{"formula": "Ho4RhGa12", "sg": "Im-3m", "case": "(111) surface", "xc": "RPBE", "DFT-RPBE adsorption energy Ead of molecularly adsorbed N2 [eV]": -0.30}
{"formula": "Mn2TcC(110) slab", "sg": "Pnma, no. 62", "xc": "RPBE", "DFT-RPBE adsorption energy Ead of molecularly adsorbed N2 [eV]": -0.38}
{"formula": "Ru3W(0001) slab", "sg": "P-6m2, no. 187", "xc": "RPBE", "DFT-RPBE adsorption energy Ead of molecularly adsorbed N2 [eV]": -0.32}
{"formula": "TcU2(010) slab", "sg": "Cmmm, no. 65", "xc": "RPBE", "DFT-RPBE adsorption energy Ead of molecularly adsorbed N2 [eV]": -0.13}
{"formula": "L12-ordered Ni3Co(111) slab", "xc": "RPBE", "DFT-RPBE adsorption energy Ead of molecularly adsorbed N2 [eV]": -0.25}
{"formula": "NbSi(210) slab", "sg": "Pnma, no. 62", "xc": "RPBE", "DFT-RPBE adsorption energy Ead of molecularly adsorbed N2 [eV]": -0.31}
{"formula": "GaTi6Si(20-21) slab", "sg": "P-6m2, no. 187", "xc": "RPBE", "DFT-RPBE adsorption energy Ead of molecularly adsorbed N2 [eV]": -3.06}
{"formula": "AlZnSr(001) slab", "sg": "C2/m, no. 12", "xc": "RPBE", "DFT-RPBE adsorption energy Ead of molecularly adsorbed N2 [eV]": -0.13}
{"formula": "GaCd3Sr2(001) slab", "sg": "Cm, no. 8", "xc": "RPBE", "DFT-RPBE adsorption energy Ead of molecularly adsorbed N2 [eV]": -0.14}
{"formula": "InCu2Hf2(101) slab", "sg": "P4_2/mnm, no. 136", "xc": "RPBE", "DFT-RPBE adsorption energy Ead of molecularly adsorbed N2 [eV]": -1.05}
{"formula": "Hf3BN2", "sg": "Cmcm", "case": "(010) surface", "xc": "RPBE", "DFT-RPBE adsorption energy Ead of molecularly adsorbed N2 [eV]": -0.20}
{"formula": "SnZr3N2(10-10) slab", "sg": "P6_3/mmc, no. 194", "xc": "RPBE", "DFT-RPBE adsorption energy Ead of molecularly adsorbed N2 [eV]": -0.57}